Calculated properties

Within DFT (LDA), Sn-doped, O-deficient polar orthorhombic Pca2_1 ZrO2 with Sn on 6.25% of cation sites and uncompensated vacancies on 1.56% of O sites (stress-free, one quasi-random Zr30Sn2O63 cell, uniform polarization reversal with oxygen crossing the cation planes, through Pbcm) (remark: not checked against measurements) is found to have a ferroelectric switching barrier of 121.6 meV per formula unit, a ΔE(reversed − initial), same dopant site occupancy of 0.3 meV per formula unit and a switched charge density along c divided by two (Ps) of 66.3 μC/cm2. Within DFT-PBEsol, polar orthorhombic (Pca21) ZrO2 with Mg on 3.12% of the cation sites and compensating vacancies on 1.56% of the O sites ((111) film at -1% biaxial strain, one quasi-random Zr31MgO63 cell, lowest unconstrained path found for polarization reversal in 32 formula units) (remark: not checked against measurements) is found to have a ferroelectric switching barrier of 25.6 meV per formula unit. Within DFT (LDA), polar orthorhombic (Pca21) HfO2 with Sn on 6.25% of the cation sites and uncompensated vacancies on 3.12% of the O sites (stress-free, one quasi-random Hf30Sn2O62 cell, uniform polarization reversal with oxygen crossing the cation planes, through Pbcm) (remark: not checked against measurements) is found to have a ferroelectric switching barrier of 137.6 meV per formula unit, a ΔE(reversed − initial), same dopant site occupancy of -0.1 meV per formula unit and a switched charge density along c divided by two (Ps) of 65.9 μC/cm2. Within r²SCAN+rVV10, Sc-doped wurtzite GaN with Sc on 41.7% of cation sites ((0001) film at -3% biaxial strain, one quasi-random Ga28Sc20N48 cell, uniform polarization reversal through the layered hexagonal structure) (remark: not checked against measurements) is found to have a ferroelectric switching barrier of 464.6 meV per formula unit and a ΔE(reversed − initial), same dopant site occupancy of -1.4 meV per formula unit. Within r²SCAN+rVV10, Pca2₁ ZrO2 with 3.12% Cd on cation sites, compensated by vacancies on 1.56% of O sites (stress-free, one quasi-random Zr31CdO63 cell, uniform polarization reversal with oxygen crossing the cation planes, through Pbcm) (remark: not checked against measurements) is found to have a ferroelectric switching barrier of 129.7 meV per formula unit, a ΔE(reversed − initial), same dopant site occupancy of 0.0 meV per formula unit and a switched charge density along c divided by two (Ps) of 64.7 μC/cm2. Y,Sc-codoped polar orthorhombic (Pca2_1) Hf0.5Zr0.5O2 with Y on 3.12% and Sc on 3.12% of the cation sites and compensating vacancies on 1.56% of the O sites (stress-free, one quasi-random Hf15Zr15YScO63 cell, uniform polarization reversal with the polar and spacer layers swapping roles) was studied in HSE06 on r²SCAN+rVV10 geometries (remark: not checked against measurements; the band's highest image may be no saddle; may be too low, as this method's own top may lie elsewhere; another path to the same state is lower), where its ferroelectric switching barrier equals 43.2 meV per formula unit. wurtzite Al0.75Sc0.25N with Lu on 8.33% of the cation sites (stress-free, one quasi-random Al32Sc12Lu4N48 cell, uniform polarization reversal through the layered hexagonal structure) was studied in DFT (LDA) (remark: not checked against measurements), where its ferroelectric switching barrier equals 71.9 meV per formula unit, its ΔE(reversed − initial), same dopant site occupancy equals 11.7 meV per formula unit and its switched charge density along c divided by two (Ps) equals 108.6 μC/cm2. Pca2₁ ZrO2 with 18.8% Sc on cation sites, compensated by vacancies on 4.69% of O sites (stress-free, one quasi-random Zr26Sc6O61 cell, uniform polarization reversal through the tetragonal structure) was studied in DFT-PBEsol (remark: not checked against measurements; a more distorted form of the stress-free polar phase is lower), where its ferroelectric switching barrier equals 16.9 meV per formula unit, its ΔE(reversed − initial), same dopant site occupancy equals 11.9 meV per formula unit and its switched charge density along c divided by two (Ps) equals 39.5 μC/cm2.